With DFT (PBE), we obtain for tetragonal rutile tin dioxide a hole mass (harmonic mean over directions) of 1.464 m_e.
With rev-vdW-DF2, we obtain for Sr2ZrTiO6 (space group I4/m, tetragonal) (-2.25% uniaxial strain along [110]) (remark: doubtful) a hole mass (harmonic mean over directions) of 2.043 m_e.
With DFT (PBE), we obtain for half-Heusler HfPtSn a hole mass (harmonic mean over directions) of 0.398 m_e.
With DFT-LDA, we obtain for Al2B2N3P (space group Pmm2) (at 2 GPa) a hole mass (harmonic mean over directions) of 0.837 m_e.
Measurements on SnS (Pnma) find a hole mass of 0.95 m_e (orthorhombic, density-of-states). Calculations on α-tin monosulfide with optB88-vdW (remark: doubtful) yield a hole mass (harmonic mean over directions) of 0.338 m_e.
Calculations on MoSeTe (space group P-6m2, hexagonal) with PW91 (remark: doubtful) yield a hole mass (harmonic mean over directions) of 0.966 m_e.
With DFT (PBEsol), we obtain for Zn5S4Se (space group R3m, rhombohedral) a hole mass (harmonic mean over directions) of 0.387 m_e.
Calculations on BaSrZr2O6 (space group Imm2, orthorhombic) (-1% biaxial strain in the (010) plane) with revPBE (remark: doubtful) yield a hole mass (harmonic mean over directions) of 2.463 m_e.